{"compound": "NiAl", "space_group": "Pm-3m", "system": "under a constant hydrostatic pressure of 4 GPa, in shear on (110) along [001], other stresses relaxed, stress and strain counted from the hydrostatic state", "method": "r2SCAN", "bond distance r_Ni–Al (bond with the largest elongation, shear strain 0%) [angstrom]": 2.460, "bond distance r_Ni–Al (bond with the largest elongation, shear strain 1.4%) [angstrom]": 2.476, "bond distance r_Ni–Al (bond with the largest elongation, shear strain 3.5%) [angstrom]": 2.503, "bond distance r_Ni–Al (bond with the largest elongation, shear strain 7%) [angstrom]": 2.552, "bond distance r_Ni–Al (bond with the largest elongation, shear strain 10.5%) [angstrom]": 2.605, "bond distance r_Ni–Al (bond with the largest elongation, shear strain 14%) [angstrom]": 2.662}